Computed values

Calculations on tetragonal Hg₅Al₂ (I4/mmm) (under 2.5 GPa) with DFT-PBEsol yield an electronic DOS in a window of about ±0.2 eV centered on the Fermi energy of 0.366 states/eV per atom.
Calculations on cubic Cu₃AsS₄ (P-43m) (ε_biax = -2.4% in the (001) plane) with DFT-r2SCAN yield an electronic DOS in a window of about ±0.2 eV centered on the Fermi energy of 0.249 states/eV per atom, an energy relative to the unstrained structure of 6.578 meV per atom and a mean in-plane normal stress in the tension-positive convention of -2.233 GPa.
With DFT-HSE06, we obtain for monoclinic NiPtBi₃ (P2₁/m) an electronic DOS in a window of about ±0.2 eV centered on the Fermi energy of 0.416 states/eV per atom.
Calculations on hexagonal Co₃Pd (P-6m2) (spin polarization neglected) with DFT (LDA) yield an electronic DOS in a window of about ±0.2 eV centered on the Fermi energy of 3.082 states/eV per atom and a mean Fermi velocity ⟨v_F⟩ of 1.611 10⁵ m/s.